When the gas-phase electron–NClBr collision process yielding the NCl⁺ fragment ion, a neutral Br atom and 2 free electrons is calculated with B2GP-PLYP-D3(BJ)//ωB97X-D3(BJ) (remark: not checked against measurements), the minimum energy thermochemically required for the reaction at 0 K is 12.22 eV.
We ran PBEsol on r2SCAN+rVV10 geometries on a (0001)-cut slab of B4 (wurtzite, P63mc) GaN with 4 cationic layers and vacuum on both sides (2×2 cell, with 3 × (OH⁻ added on the positive face and H⁺ added on the negative face) per 35 Å² cell) (remark: not checked against measurements) and found that its specific surface energy (mean of both faces, relative to the crystal and free H2O at 0 K) is 0.24 J/m^2 and its formation energy from bulk wurtzite (P63mc) and free H2O molecules at 0 K is 65.6 meV per cation.
When the reaction GeCl2(g) + Cl* → GeCl3* (insertion in a surface bond) at a surface Ge atom next to Ge on Si(001)-(2×1):Cl (2.36 nm² cell) is calculated with transition-state theory on ωB97M-V//r2SCAN+rVV10 (remark: not checked against measurements), the base-10 logarithm of the rate constant (s⁻¹) at 800 °C, with the adsorbed state as the initial state is 7.8 and the base-10 logarithm of the rate constant (s⁻¹) at 1000 °C, with the adsorbed state as the initial state is 8.4.
When the water-solvated [Ti(C3H3O4)2(OH)2(H2O)] complex (distorted octahedral, singlet, ligand bound by 3 carboxyl O, protonated at carboxyl O ×2; ligand, in any protonation state: malonate) is calculated with B3LYP-D4/C-PCM with no outer waters, the length of the shortest bond between Ti and a carboxyl O of the ligand is 1.941 angstrom, the longest bonded Ti–O(carboxy) distance is 2.175 angstrom, the shortest distance from Ti to a coordinated hydroxide oxygen is 1.794 angstrom, the max. titanium–hydroxide bond length r(Ti–OH) is 1.817 angstrom and the Ti–O(water) bond distance is 2.214 angstrom.
We ran r2SCAN+rVV10//rev-vdW-DF2 on SiH3N(C(CH3)(NCH3))(CH3) adsorbed on the mixed Ni/Si-terminated NiSi(111) surface (remark: the same calculation in rev-vdW-DF2 missed its lab check on binding energies; some starts fell apart, so it may be short-lived) and found that its ΔG of adsorption at 200 °C and a pressure of 10 Pa, harmonic adsorbate model is -1.04 eV, its ΔG of adsorption at 300 °C and a pressure of 10 Pa, harmonic adsorbate model is -0.69 eV and its ΔG of adsorption at 400 °C and a pressure of 10 Pa, harmonic adsorbate model is -0.34 eV.
When gas-phase negative ion formation via e⁻ + CoOF2 → CoF2 + O⁻ is calculated with ωB97M-V//ωB97X-D3(BJ) (remark: not checked against measurements; unsure, as CCSD(T) disagrees), the minimum energy thermochemically required for the reaction at 0 K is -0.06 eV.
When the reaction O-H* + HfCp2Cl2 → O-Hf(C5H5)Cl2* + CpH (HfCp2Cl2 = dichlorobis(cyclopentadienyl)hafnium) on OH-covered Cu2O(100) (5.6 bridging OH per nm²), a model for native Cu oxide (1.43 nm² cell) is calculated with r2SCAN+rVV10, the interatomic distance across the newly formed Hf–O bond in the relaxed product is 1.90 angstrom.
When a surface Si atom (bonded to 3 O, and to O of the adsorbate; 2.3 Å below the adsorbate-free surface's top heavy atom) beside reacted N2O (turned into CH3N2O (with CH3 from the slab, on Si)) on α-cristobalite SiO2(101) surface with 4.9 Si-CH3 groups per nm² (coverage 0.61 per nm²) is calculated with r2SCAN ΔSCF on r2SCAN+rVV10 geometries (remark: its lab check passed, but had no case like this; other products may be lower), the Si 2p3/2 core-electron binding energy (CEBE) from the adsorbate-free substrate's vacuum level on a scale anchored to one measured line is 107.54 eV, the binding energy offset of the silicon 2p3/2 photoemission peak from the substrate's own peak is 0.07 eV, the initial-state component of the Si 2p3/2 binding energy shift with respect to the substrate line is 0.13 eV and the final-state term of ΔEB(Si 2p3/2) relative to the substrate peak is -0.06 eV.
When the reaction Ru(tmm)(CO)3 → Ru(tmm)(CO)2* + CO* (Ru(tmm)(CO)3 = tricarbonyl(trimethylenemethane)ruthenium) at a full inhibitor layer of methanethiol (bound by MeSH → CH3S* + ½ H2; 6.2 per nm²) on bare TiN(100) surface (1.78 nm² cell) is calculated with r2SCAN+rVV10 (remark: not checked against measurements), the ΔE_rxn (separated reactants → adsorbed products) is 1.00 eV.
We ran DD-RSH-CAM on the point defect Cl(i) in hexagonal molybdenum disilicide (remark: an unsure finite-size correction; a lower state may be missing; this method missed its lab check) and found that its transition level ε(-1/+1) measured from the VBM is 0.23 eV and its transition level ε(-1/+1) measured down from the CBM is 0.13 eV.
We ran PBE0-D3(BJ) on the gas-phase reaction PH2(OSiMe3) → PH + SiMe3(OH) (remark: not checked against measurements) and found that its reaction enthalpy change, ΔH_rxn (298 K) is 212.3 kJ mol⁻¹ and its entropy of reaction at 298 K and 1 bar is 150 J/(mol K).
We ran r2SCAN with HSE06 band edges on the point defect As(i) in ferroelectric lithium tantalate in R3c, rhombohedral (with the pure elements as reservoirs) (remark: a lower state may be missing; the guest may have taken a host atom's site; not checked against measurements) and found that its E_form (EF at midgap) is 1.50 eV and its equilibrium charge state for a mid-gap Fermi level is 3 e.
We ran rev-vdW-DF2 on the reaction TiI4* → TiI3* + I* on Si-terminated C54-TiSi2(111) precovered with 8.8 Si per nm² (1.36 nm² cell) (remark: this method missed its lab check on clean surfaces' barriers; the clean surface's value is doubtful) and found that its change in apparent activation energy relative to the clean surface, both measured from the gas phase is 0.71 eV.
When MoCl5 adsorbed on a full inhibitor layer of ethanethiol (bound by EtSH → C2H5S* + ½ H2; 5.9 per nm²) on Mo (110), bare (1.54 nm² cell, gas at 10 Pa) is calculated with transition-state theory on rev-vdW-DF2//r2SCAN+rVV10 (remark: not checked against measurements; each molecule is taken to wait as the bound ion; the adsorbed precursor is ionized, so this holds only at about one per cell; with estimated vibrations), the lg θeq for molecular adsorption at 400 °C, with no reactions considered is 0.0.
We ran r2SCAN+rVV10 on a gain peak (mostly the Si-H stretch of SiH bonded to Ru and three Si) in the infrared difference spectrum (after less before, reacting groups only, field normal to the surface, 20 cm-1 line width) of the step Si-H* + RuCp2 → Si-Ru(C5H5)* + CpH on H-passivated Si(100)-2×1 surface made up of H–Si–Si–H dimers (1.2 nm² cell) (remark: the product may have lower forms) and found that its harmonic frequency ω is 2022 cm-1.
When polar orthorhombic (Pca21) ZrO2 with Sm on 6.25% of the cation sites and compensating vacancies on 1.56% of the O sites (stress-free, one quasi-random Zr30Sm2O63 cell, single domain, axis 1 the long one and 3 along the polarization as counted from fluorite) is calculated with PBEsol (remark: not checked against measurements), the e33 is -1.55 C m⁻², the e31 is -1.28 C m⁻², the e32 is -1.74 C m⁻², the e15 is -0.21 C m⁻² and the e24 is 0.75 C m⁻².
We ran r2SCAN+rVV10 with HSE06 band edges on the point defect C(Ga) in gallium antimonide (in the growth that favours it most, with chemical potentials relative to the elements of 0 eV for C and -0.42 eV for Ga) (remark: an unsure finite-size correction; the defect may not keep this charge in a larger cell; not checked against measurements) and found that its energy of formation for net charge -2 with the electron chemical potential at the VBM is 6.45 eV.
When the reaction AlI2* + F* → Al vacancy + AlFI2(g) at a top Al atom (originally bonded to 5 F) on non-crystalline AlF3 (1.39 nm² cell) is calculated with rev-vdW-DF2//r2SCAN+rVV10 (remark: not checked against measurements; one site of one small amorphous model), the desorption energy of the volatile etch product is 3.24 eV.
We ran optB88-vdW//rev-vdW-DF2 on adsorbed Al(C2H5)3 on Al3Sc(111) (mixed Al/Sc termination, Cl precoverage 6.9 nm⁻²) (1.16 nm² cell) (remark: the same calculation in rev-vdW-DF2 missed its lab check on clean surfaces; it binds differently on the clean surface) and found that its ΔΔE_ads vs. clean surface (positive = weaker binding) is 0.50 eV.
When the reaction CH2CCH2* → CH2C* + CH2* on Ni-terminated δ-Ni2Si(100) (axes b < a < c) is calculated with optB88-vdW//rev-vdW-DF2 (remark: the same calculation in rev-vdW-DF2 missed its lab check), the transition-state energy relative to the adsorbed reactant is 0.95 eV and the transition-state level on the energy profile, with the gas-phase reactant as zero is -0.67 eV.
We ran r²SCAN on cleavage on the (210) plane of Cu in Fm-3m (remark: this method missed its lab check; leaves out plastic flow and lattice trapping) and found that its ideally brittle (Griffith) mode I toughness, minimised over crack front orientation is 0.77 MPa m^0.5 and its Griffith fracture toughness K_Ic (max. over crack front orientations) is 0.83 MPa m^0.5.
We ran RPBE//rev-vdW-DF2 on the reaction SiHBr2* → SiBr2* + H* on Si-terminated ZrSi2(021) (axes c < a < b) and found that its transition-state energy relative to the adsorbed reactant is 0.46 eV.
We ran r²SCAN on Ti_Ga with added H near the a-HfO2/a-InGa3Zn2O8 interface (3.0 Å into the amorphous InGa3Zn2O8 from interface 1) (remark: one site in one model; this method missed its lab check) and found that its equilibrium O-H bond length, charge state +2 is 1.009 angstrom, its harmonic O-H stretch wavenumber, charge state +2 is 2839 cm-1, its anharmonic O-H stretch wavenumber, charge state +2 is 2350 cm-1, its harmonic vibrational frequency of the O-D stretch, charge +2 is 2067 cm-1 and its anharmonic O-D stretching frequency, charge state +2 is 1816 cm-1.
We ran r2SCAN+rVV10 on rev-vdW-DF2 geometries on an ordered monolayer of the sulfonic acid C18H38O3S (R-SO3H → RSO3* + H*, R = octadecyl, H* on a surface anion) on clean monoclinic WO3(001) (1.84 molecules per nm², 1 per cell) (remark: this kind of calculation missed its lab check; such changes were mostly too negative; protons moved, so the layer isn't quite the equation's product) and found that its coating-induced vacuum level shift without band bending is -0.47 eV.